Simulation summary

rev-vdW-DF2//r2SCAN+rVV10 predicts that the reaction Ga(NMe2)2* + F* + HNMe2(g) → Ga(NMe2)3* + HF(g) at a top Ga atom (originally bonded to 3 F and 2 O) on fluorinated (010)-oriented beta-phase Ga2O3, fluorine areal density 11.6×10¹⁴ cm⁻² (1.37 nm² cell) (remark: not checked against measurements; a state may be metastable; the surface is metastable, as it has a lower form) has an energy change on ligand uptake of 0.69 eV.